DFT results

Within PBEsol, the Σ = 5 (670)/(9-20) asymmetrical tilt boundary about [001] in face-centred cubic Rh (remark: not checked against measurements) is found to have a work of separation per unit area of 4.19 J m⁻².

an excess W atom in non-crystalline W50Si20N30 (largest interstitial voids as initial sites, relaxed, arithmetic mean over sites) was studied in r²SCAN (remark: not checked against measurements; a learned potential made the glass; an estimate, as the glass settled further at some sites), where its heat of solution relative to bulk W equals 0.73 eV.